1. ordered W0.5Mo0.5B2 in #160: r²SCAN density of states N(E) averaged over approximately E_F ± 0.4 eV 0.264 states/eV per atom